{"formula": "orthorhombic VZnO3", "sg": "Cmcm", "xc": "DFT (PBEsol)", "net spin moment [μB/atom]": 0.2}
{"formula": "rhombohedral BiIrPb2O6", "sg": "R-3", "xc": "hybrid DFT (HSE06)", "E_f [eV atom⁻¹]": -0.8}